Calculated properties

formula; system; method; remark; ΔE_uptake of the ligand [eV]
InF3(01-12); reaction In* + F* + CH4(g) → In(CH3)* + HF(g) at a top In atom (originally bonded to 6 F), 1.17 nm² cell; ωB97M-V//r2SCAN+rVV10; not checked against measurements; 1.61
(-111) crystal plane of beta-phase ZrF4, as a surface; reaction Zr(hfac)2* + F* + Hhfac(g) → Zr(hfac)3* + HF(g) at a top Zr atom (originally bonded to 6 F), A = 1.80 nm² per surface cell; rev-vdW-DF2//r2SCAN+rVV10; "not checked against measurements; a state may be metastable"; 0.08
chlorinated (-111)-oriented slab of monoclinic HfO2 with 9.2 × 10¹⁴ chlorine atoms per cm²; reaction Hf* + Cl* + HCOOH(g) → Hf(HCOO)* + HCl(g) at a top Hf atom (originally bonded to 4 O and 3 Cl), A = 1.31 nm² per surface cell; ωB97M-V//r2SCAN+rVV10; "not checked against measurements; a state may be metastable; includes the strain of a crowded layer; may include a rearrangement of the surface"; -0.73
a-AlF3; reaction Al(CH3)2* + F* + Al(CH3)3(g) → Al(CH3)3* + AlF(CH3)2(g) at a top Al atom (originally bonded to 5 F), A = 1.39 nm² per surface cell; rev-vdW-DF2//r2SCAN+rVV10; "not checked against measurements; a state may be metastable; one site of one small amorphous model"; 0.77
HfO2(-111) (monoclinic, fluorinated surface, 18.3 F/nm²); reaction HfH* + F* + H2(g) → HfH2* + HF(g) at a top Hf atom (originally bonded to already come out onto the surface, 6.3 Å from its site, and has 6 F), with surface reconstruction, 1.31 nm² surface cell; rev-vdW-DF2//r2SCAN+rVV10; "not checked against measurements; the surface has many rebuilt forms, and lower ones may exist; the surface is metastable, as it has a lower form"; 1.96
(100) crystal plane of beta-phase ZrF4, as a surface; reaction Zr(HCOO)2* + F* + HCOOH(g) → Zr(HCOO)3* + HF(g) at a top Zr atom (originally bonded to 6 F), A = 1.54 nm² per surface cell; rev-vdW-DF2//r2SCAN+rVV10; not checked against measurements; -0.26
NiCl2(10-14) surface; reaction Ni* + CH3CN(g) → Ni(CH3CN)* at a top Ni atom (originally bonded to 5 Cl), A = 1.44 nm² per surface cell; rev-vdW-DF2//r2SCAN+rVV10; not checked against measurements; -0.80
amorphous HfF4; reaction HfBr2* + F* + SiBr4(g) → HfBr3* + SiFBr3(g) at a top Hf atom (originally bonded to 6 F), 1.39 nm² cell; r2SCAN+rVV10; "not checked against measurements; a state may be metastable; one site of one small amorphous model"; -0.09
amorphous-phase SiO2, θ(F) = 4.1 nm⁻²; reaction Si* + F* + H(Me2amd)(g) → Si(Me2amd)* + HF(g) (Me2amd = N,N'-dimethylacetamidinate) at a top Si atom (originally bonded to 3 O and 1 F), A = 1.45 nm² per surface cell; HSE06-D3(BJ)//r2SCAN+rVV10; "not checked against measurements; a state may be metastable; one patch of a glass that a learned potential made"; 0.36
α-Al2O3(0001) slab with a fluorinated surface holding 15.3 F per nm²; reaction Al* + F* + HCOOH(g) → Al(HCOO)* + HF(g) at a top Al atom (originally bonded to 3 O and 3 F), A = 1.37 nm² per surface cell; ωB97M-V//r2SCAN+rVV10; not checked against measurements; 0.54
Co(0001) with an adatom; reaction Co* + HCOOH(g) → Co(HCOO)* + 0.5 H2(g) at the added Co atom (originally bonded to 3 Co), 1.31 nm² cell; RPBE//r2SCAN+rVV10; "not checked against measurements; a state may be metastable"; -0.72
fluorinated (111) surface of cubic bixbyite Y2O3, 3.1 F atoms/nm²; reaction Y(CH3)* + F* + CH4(g) → Y(CH3)2* + HF(g) at a top Y atom (originally bonded to 3 O and 3 F), A = 1.94 nm² per surface cell; r2SCAN+rVV10; "not checked against measurements; a state may be metastable"; 3.09
fluorinated anatase TiO2(101) carrying 10.3 F/nm²; reaction Ti(hfac)3* + F* + Hhfac(g) → Ti(hfac)4* + HF(g) at a top Ti atom (originally bonded to 4 O and 2 F), A = 1.16 nm² per surface cell; ωB97M-V//r2SCAN+rVV10; "not checked against measurements; a state may be metastable; crowded by its periodic images"; 0.48
bare β-Ga2O3(010); reaction Ga(CF3COO)* + CF3COOH(g) → Ga(CF3COO)2* + H* (on O) at a top Ga atom (originally bonded to 3 O), 1.37 nm² cell; r2SCAN+rVV10; "not checked against measurements; a state may be metastable; the surface is metastable, as it has a lower form"; -3.16
bare MgO(100); reaction Mg* + H(Me2amd)(g) → Mg(Me2amd)* + H* (on O) (Me2amd = N,N'-dimethylacetamidinate) at a top Mg atom (originally bonded to 5 O), 1.41 nm² cell; rev-vdW-DF2//r2SCAN+rVV10; "not checked against measurements; a state may be metastable"; -0.69
a-GaF3; reaction Ga(hfac)* + F* + Hhfac(g) → Ga(hfac)2* + HF(g) at a top Ga atom (originally bonded to 5 F), A = 1.39 nm² per surface cell; ωB97M-V//r2SCAN+rVV10; "not checked against measurements; crowded by its periodic images; one site of one small amorphous model"; -0.03
SnF4(001) surface; reaction Sn* + F* + Sn(acac)2(g) → Sn(acac)* + SnF(acac)(g) at a top Sn atom (originally bonded to 6 F), A = 1.65 nm² per surface cell; RPBE//r2SCAN+rVV10; not checked against measurements; -0.38
SrF2(111) surface; reaction Sr* + pyridine(g) → Sr(py)* (py = pyridine) at a top Sr atom (originally bonded to 7 F), A = 1.29 nm² per surface cell; r2SCAN+rVV10; not checked against measurements; -0.61
CoCl2(10-14) surface; reaction Co* + CO(g) → Co(CO)* at a top Co atom (originally bonded to 5 Cl), A = 1.49 nm² per surface cell; RPBE//r2SCAN+rVV10; "not checked against measurements; another spin state is close in energy"; -0.29
fluorinated (10-10) facet of wurtzite-phase ZnO carrying 11.9 F per square nanometre; reaction Zn* + F* + HCl(g) → ZnCl* + HF(g) at a top Zn atom (originally bonded to 4 F and 1 O), A = 1.34 nm² per surface cell; ωB97M-V//r2SCAN+rVV10; "not checked against measurements; the surface is metastable, as it has a lower form"; -0.57
LaF3(0001); reaction La* + F* + Si(CH3)3(OCH3)(g) → La(OCH3)* + SiF(CH3)3(g) at a top La atom (originally bonded to 9 F), 1.33 nm² cell; RPBE//r2SCAN+rVV10; not checked against measurements; 0.17
MgF2(110) surface; reaction Mg* + F* + Hhfac(g) → Mg(hfac)* + HF(g) at a top Mg atom (originally bonded to 5 F), A = 1.58 nm² per surface cell; HSE06-D3(BJ)//r2SCAN+rVV10; not checked against measurements; -0.56
MgCl2(10-14) surface; reaction Mg* + Cl* + CF3COOH(g) → Mg(CF3COO)* + HCl(g) at a top Mg atom (originally bonded to 5 Cl), A = 1.56 nm² per surface cell; HSE06-D3(BJ)//r2SCAN+rVV10; not checked against measurements; -0.01
adatom on Mo(110); reaction Mo* + CO(g) → Mo(CO)* at the added Mo atom (originally bonded to 4 Mo), A = 1.75 nm² per surface cell; r2SCAN+rVV10; not checked against measurements; -2.42
a-AlOF; reaction AlBr2* + F* + SiBr4(g) → AlBr3* + SiFBr3(g) at a top Al atom (originally bonded to 4 F and 2 O), with surface reconstruction, 1.39 nm² surface cell; RPBE//r2SCAN+rVV10; "not checked against measurements; a state may be metastable; one site of one small amorphous model"; 0.83
CuCl2(001) surface; reaction Cu* + Cl* + H2(g) → CuH* + HCl(g) at a top Cu atom (originally bonded to 4 Cl), A = 1.67 nm² per surface cell; HSE06-D3(BJ)//r2SCAN+rVV10; "not checked against measurements; a lower magnetic state may exist; a state may be metastable"; 1.25
bare bixbyite In2O3(111); reaction In* + Hacac(g) → In(acac)* + H* (on O) at a top In atom (originally bonded to 5 O), 1.78 nm² cell; r2SCAN+rVV10; "not checked against measurements; a state may be metastable"; -2.26
YF3(010); reaction Y(CH3)* + F* + CH4(g) → Y(CH3)2* + HF(g) at a top Y atom (originally bonded to 8 F), 1.66 nm² cell; r2SCAN+rVV10; not checked against measurements; 3.02
a-HfOF2; reaction Hf* + F* + CH4(g) → Hf(CH3)* + HF(g) at a top Hf atom (originally bonded to 6 F), A = 1.39 nm² per surface cell; HSE06-D3(BJ)//r2SCAN+rVV10; "not checked against measurements; one site of one small amorphous model"; 2.26
clean hexagonal La2O3(0001) surface; reaction La(hfac)* + Hhfac(g) → La(hfac)2* + H* (on O) at a top La atom (originally bonded to 6 O), A = 1.20 nm² per surface cell; r2SCAN+rVV10; not checked against measurements; -2.94
ZnF2(110) surface; reaction Zn(acac)* + F* + Hacac(g) → Zn(acac)2* + HF(g) at a top Zn atom (originally bonded to 5 F), A = 1.65 nm² per surface cell; RPBE//r2SCAN+rVV10; "not checked against measurements; a state may be metastable; crowded by its periodic images"; 1.82